First-principles data

HSE06@PBE gives Ta2NbAsO10 (Amm2) (+1.5% biaxial strain in the (001) plane) a calculated lowest direct bandgap of 4.808 eV. GW (G₀W₀@PBE) gives GeSiO4 (Cmmm) (at 6 GPa) a calculated band gap of 6.05 eV. PBEsol gives Fe2PtNi (P3m1, trigonal) (remark: doubtful) an enthalpy of formation of 0.05 eV/atom. rVV10 predicts that ScB3As4 (Imm2) (at 3 GPa) has an atomic volume of 17.2 Å^3/atom. PBEsol gives Hf2TaTiSi4 (Pm, monoclinic) an enthalpy of formation of -0.77 eV/atom. HSE06 predicts that zinc-blende SiGe (F-43m) has a calculated lowest direct bandgap of 2.511 eV. PBE predicts that beta′-AgZn (ε = +1% along [111], all other strain components zero) has an average nearest-neighbour interatomic distance of 2.760 Å, a minimum first-shell distance around Ag of 2.760 Å and a longest center-to-vertex distance in the Ag coordination polyhedron of 2.785 Å. PBEsol gives AuCo2Sn (P-6m2) a net magnetic moment μ of 0.61 μB per atom. LDA predicts that ordered Si0.5Ge0.25Sn0.25 (P-4m2, tetragonal) (biaxially strained by -1.2% in the (001) plane) has a frequency of the lowest Γ-point optical mode (negative values denote imaginary frequencies) of 69.96 cm⁻¹. MACE-MPA-0 (machine-learned potential) gives Mn6SiGeC2 (P4/mmm, tetragonal) an atomic volume of 11.1 Å^3/atom. r2SCAN predicts that RbCoSn3O8 (Cm) has a maximum site-projected spin moment of 0.000 μ_B. SevenNet-0 (machine-learned potential) predicts that LuYAl2O6 (P4/mmm, tetragonal) (under 3 GPa pressure) has an atomic volume of 9.9 Å^3/atom.